hydroxyl-covered (0001) face of alpha-Al2O3 with 15.3 bridged OH groups/nm², band of the umbrella of CH3 bonded to N (2 modes per cell) at the reacting site after the step O-H* + SiMe2(NMe2)2 → O-SiMe2(NMe2)* + HNMe2, simulation cell of 1.4 nm² by GGA-PBEsol (remark: not checked against measurements; the product may have lower forms; rough, from few k-points) → I_IR per cell (in-plane, x + y) 3.4 km/mol
otherwise H-covered Si(001)-2×1, band of the twist of SiH2 bonded to Cl and Si (one mode per cell) at the reacting site after the step SiH2Cl2(g) → SiH2Cl* + Cl* (at the two atoms of one dimer (bare Si and bare Si)), 2.4 nm² cell by GGA-PBEsol (remark: not checked against measurements; the product may have lower forms; rough, from few k-points) → I_IR per cell (in-plane, x + y) 18 km/mol
amorphous SiO2 surface with 4.1 OH groups per nm², band of the O-H stretch of hydrogen-bonded OH bonded to Si (the higher in wavenumber of 2 such; 2 modes per cell) at the reacting site after the step O-SiHCl2* + H2O → O-SiHCl(OH)* + HCl (earlier: SiHCl3 binds at O-H and loses Cl as HCl), simulation cell of 1.5 nm² by rev-vdW-DF2 (remark: not checked against measurements; one small patch, and a learned potential made the glass; the product may have lower forms) → integrated IR absorption intensity per cell, polarised along the surface normal 93 km/mol
β-Si3N4(0001) with 6.0 OH and 6.0 NH per nm², band of the bend of NH bonded to two Si (mixed with the antisymmetric Si-N stretch of NH bonded to two Si; the higher in wavenumber of 2 such; 9 modes per cell), 1.5 nm² cell by r²SCAN+rVV10 (remark: not checked against measurements) → integrated IR absorption intensity per cell, polarised along the surface normal 230 km/mol
(000-1) face of 4H-SiC with each surface carbon capped by a single hydrogen atom, band of the C-H stretch of CH bonded to three Si (12 modes per cell), simulation cell of 1.0 nm² by GGA-PBEsol (remark: not checked against measurements; rough, from few k-points) → I_IR per cell (in-plane, x + y) 0.0 km/mol
hydroxylated wurtzite ZnO(10-10), with 3.0 terminal OH, 3.0 bridging OH and 3.0 H2O per nm², band of the wag of OH2 bonded to Zn (mixed with the rock of OH2 bonded to Zn; 4 modes per cell), 1.3 nm² cell by rev-vdW-DF2 (remark: not checked against measurements) → integrated IR absorption intensity per cell, polarised along the surface normal 240 km/mol
hydrogen-terminated Si0.5Ge0.5(100) (2×1 reconstruction, one hydrogen atom at each end of every dimer), band of the antisymmetric deformation of CH3 bonded to N (11 modes per cell) at the reacting site after the step Si-H* + Hf(NMe2)4 → Si-Hf(NMe2)3* + HNMe2, simulation cell of 1.2 nm² by rev-vdW-DF2 (remark: not checked against measurements; one random arrangement of the alloy; the product may have lower forms) → integrated IR absorption intensity per cell, polarised along the surface normal 16 km/mol
bare (111)-oriented Cu, band of the N-C stretch of C bonded to two C and N (mixed with the skeletal bend at C bonded to two C and N; C-C stretch of CH bonded to two C; one mode per cell) at the reacting site after the step aniline → NHPh* + H* (aniline dissociates at a bond to H), simulation cell of 0.9 nm² by GGA-PBEsol (remark: not checked against measurements; the product may have lower forms) → integrated IR absorption intensity per cell, polarised along the surface normal 1.7 km/mol
AlN(10-10), with one NH2 on each top Al and one H on each top N, band of the symmetric N-H stretch of hydrogen-bonded NH2 bonded to Al (one mode per cell) at the reacting site after the step N-H* + Hf(NMe2)4 → N-Hf(NMe2)3* + HNMe2, 0.9 nm² cell by rev-vdW-DF2 (remark: not checked against measurements; the product may have lower forms) → integrated IR absorption intensity per cell, polarised along the surface normal 1.9 km/mol
otherwise hydrogen-covered germanium (110) face, band of the umbrella of CH3 bonded to Si (one mode per cell) at the reacting site after the step SiH3CH3(g) → SiH2CH3* + H* (at two bonded surface atoms (bare Ge and bare Ge)), simulation cell of 1.4 nm² by r²SCAN+rVV10 (remark: not checked against measurements; this method's intensities are noisy on Si and Ge, and weak ones by twofold or more; the product may have lower forms) → integrated IR absorption intensity per cell, polarised along the surface normal 4.5 km/mol
clean GaN(0001)-2×2 with Ga adatoms, band of the antisymmetric stretch of H bonded to two Ga (mixed with the symmetric stretch of H bonded to two Ga; one mode per cell) at the reacting site after the step H2(g) → H* + H* (at an adatom and the nearest rest atom (bare Ga and bare Ga)), simulation cell of 1.0 nm² by rev-vdW-DF2 (remark: not checked against measurements; the product may have lower forms) → integrated IR absorption intensity per cell, polarised along the surface normal 11 km/mol
amorphous Si2N2O with 1.7 NH2/nm², 3.4 OH/nm² and 3.4 NH/nm², band of the bend of OH bonded to Si (mixed with the rock of NH2 bonded to Si; the 3rd highest in wavenumber of 3 such; one mode per cell), simulation cell of 1.2 nm² by r²SCAN+rVV10 (remark: not checked against measurements; one small patch, and a learned potential made the glass) → integrated IR absorption intensity per cell, polarised along the surface normal 13 km/mol